DFT results

* Ba2NiCu2 in R-3m: r²SCAN+rVV10 field gradient Vzz (Ba) -5.68 ×10²¹ V/m², field gradient's asymmetry (Ba) 0.00, quadrupole coupling size (Ba) 32.4 MHz, highest NQR line (Ba) 16.2 MHz, field gradient Vzz (Ni) 2.60 ×10²¹ V/m², field gradient's asymmetry (Ni) 0.00
* 3C-carborundum, P on the C site: DD-RSH-CAM (remark: further charges may be stable) transition level above valence band (+1/0) 2.41 eV [experiment: SiC (6H, P63mc): defect level below the conduction band 110 meV (for P, donor, cubic sites, electrical measurements)]
* YMnPt6 in P4/mmm: r²SCAN + SOC orbital moments (spins along c, Y) 0.015 μB, orbital moments (spins along c, Mn) 0.029 μB, orbital moments (spins along a, Y) 0.011 μB, orbital moments (spins along a, Mn) 0.024 μB
* amorphous Nb2O5, W on Nb's site: HSE (remark: this method failed its lab check; a learned potential made the glass; the carrier often lies away from the defect) standard deviation over sites of the transition level above valence band (-1/-2) 0.15 eV
* NbAu in P4/mmm, 197Au Mössbauer effect: r²SCAN quadrupole splitting (Au) -1.85 mm/s, field gradient Vzz (Au) -17.4 ×10²¹ V/m², field gradient's asymmetry (Au) 0.00
* K4ZnAs2 in R-3m: r²SCAN + SOC (remark: The undoped crystal's own electrons and holes change the coefficient by 10 μV/K or more up to 10¹⁸ per cm³ at 900 K, and the second set's often at heavier doping and lower temperature too. Those values hang on the gap, and on giving electrons and holes the same relaxation time. r2SCAN usually makes a gap too narrow. HSE06 gives these bands a gap of 1.41 eV) undoped Seebeck coefficient with scattering by density of states (600 K) -908 μV/K
* Ti7VN8 in Fm-3m, neutral vacant vanadium site, V-rich: r²SCAN (remark: ends as Ti on V's site, 4.2 Å from a vacancy of Ti) change of net moment -0.7 μB
* PtP2S6 in C2: r²SCAN+rVV10 rms displacement at 298 K (S, a) 0.095 Å, rms displacement at 298 K (S, b) 0.096 Å, rms displacement at 298 K (S, c) 0.118 Å
* TlAuHfTe3 in P21/m: r²SCAN+rVV10 field gradient's asymmetry (Tl) 0.28, field gradient Vzz (Au) 3.77 ×10²¹ V/m², field gradient's asymmetry (Au) 0.72, quadrupole coupling size (Au) 49.8 MHz, highest NQR line (Au) 27.0 MHz
* Ba3YInS6 in R-3c, CB electrons: HSE06 + SOC Seebeck coefficient at 300 K (doping 1e+21 per cm³) -72 μV/K
* ThGa2 in P6/mmm: HSE06 + SOC undoped Seebeck coefficient (300 K) -40 μV/K, undoped Seebeck coefficient (600 K) -68 μV/K, undoped Seebeck coefficient (900 K) -80 μV/K
* SrMg8Ir4 in I4/mmm: r²SCAN elastic constant (C33) 149 GPa
* Ti5Te4 in I4/m, 2p core orbital of titanium, reference: titanium, in space group 194: r²SCAN binding energy shift -0.32 eV, screening part of the shift -0.16 eV
* melt-quenched amorphous Sb0.2Te0.13Se0.67: r²SCAN static dielectric constant 19.059
* PuNCl in R-3m: r²SCAN+rVV10 formation energy -1.97 eV/atom
* YMnGe in P4/nmm: r²SCAN + SOC orbital moments (spins along c, Mn) 0.011 μB, orbital moments (spins along a, Mn) 0.012 μB